Within r2SCAN+rVV10, Ba2LiAgP2 (C2/m, #12) is found to have an E_f of -1.0 eV per atom.

A15 Mo3Ge was studied in PET-OMat-S (machine-learned potential), where its E_f equals -0.2 eV per atom. Measurements on it find a formation enthalpy of -21 kJ/mol.